Calculated properties

Within AMSET (on r2SCAN's bands), Al2 Ga1 N3 [Cmc2_1] (wavelength: 213, thickness: 1000, diameter: 30, bias: 2, gap: G0W0, bands: semilocal) is found to have a photodiode electron mobility μn of 792.9 cm²/(V s) and a hole mobility in the photodiode of 75.7 cm²/(V s). Bi1 Li7 Te2 [I4/mmm] was studied in r2SCANh, where its mean atomic volume equals 21 A^3/atom. SrPdO3 [Cmcm] was studied in r2SCAN+rVV10, where its modulus of elasticity in shear equals 79 GPa and its elastic modulus equals 203 GPa. B6 Li1 N4 [P-3m1] was studied in DFT-r2SCAN (remark: the magnetic order is undecided), where its maximum local moment m_max equals 0.06 μB, its Js equals 0.04 T and its spin polarization ratio at the Fermi energy (absolute value) equals 6 %. Cu5 In1 Se8 Si2 [P1] was studied in r2SCANh, where its net spin moment equals 0.0 Bohr magnetons per atom. BeSiP2 [I-42d] was studied in LAK, where its net spin moment equals 0.0 Bohr magnetons per atom. Within DFT-r2SCAN, Ge1 Os5 Ti4 [P2_1/m] is found to have a ΔEf of -0.7 eV/atom. Al1 As1 Cs2 S1 [C2/m] was studied in HSE06+D3, where its mean atomic volume equals 32 A^3/atom. Within DFT-r2SCAN, O6 Th2 Zr1 [C2/c] is found to have a mean atomic volume of 14 A^3/atom. Within DFT-r2SCAN, H1 N5 U1 Y2 Zr1 [P1] is found to have a B0 of 128 GPa. Lu1 O2 Rb1 [P6_3/mmc] was studied in DFT-HSE06, where its computed smallest direct band-gap energy Eg,dir equals 5.26 eV. Within DFT-r2SCAN, a neutral N vacancy in KB4CN3 [Cmcm] is found to have a change in net spin moment caused by a single vacancy of 1 μB. Within DFT-r2SCAN, Br1 I3 In4 Mg1 Sn1 Te4 [P3m1] is found to have a density ρ of 4.96 g cm⁻³, an energy relative to the most stable decomposition products of 23 meV/atom and a cohesive energy of 2.74 eV/atom. Cs1 Cu1 Nd2 Se4 [P2/m] was studied in DFT-HSE06, where its density ρ equals 5.57 g cm⁻³ and its energy relative to the most stable decomposition products equals 42 meV/atom. Within DFT-r2SCAN, a (150)-oriented surface of B1 Nb1 W2 [Cmcm] is found to have a work function Φ of 4.5 eV. As1 Ir2 Rh2 Si3 [Pc] was studied in DFT-r2SCAN, where its B0 equals 208 GPa. Si_P in chalcopyrite zinc germanium phosphide was studied in the study of a defect (r2SCAN, along one configuration coordinate), where its room-temperature linewidth of the acceptor emission band equals 0.22 eV and its defect Huang-Rhys factor S equals 4.5. cubic scandia [Ia-3] was studied in r2SCAN+rVV10, where its B0 equals 186 GPa. Measurements on it find a bulk modulus of 154 GPa. Within DFT-HSE06, Cu1 K1 Li1 O4 P1 [P3_2] is found to have a ΔEf of -2.0 eV/atom. Within r2SCAN+rVV10, the (120) surface of Cu2BeSiTe4 [Pmn21] is found to have a γ_surf of 0.5 J/m2. Within DFT-r2SCAN, Ba1 Hf6 N8 [P-31m] is found to have a ΔEf of -1.7 eV/atom. Within r2SCAN+rVV10, a (100)-oriented surface of quicklime (CaO) (against: Si) is found to have an IE (semilocal DFT) of 4.42 eV and an E_vac − E_CBM (semilocal DFT) of 0.26 eV. In the lab, CaO (Fm-3m) shows an electron affinity of 0.8 eV (approximate). Within DFT-r2SCAN, B36 C1 Dy2 Si9 [Cm] is found to have a mean atomic volume of 10 A^3/atom. Within r2SCAN+rVV10, the (01-11) surface of Pt3CuAg2 [P-3m1] is found to have a work function Φ of 5.0 eV.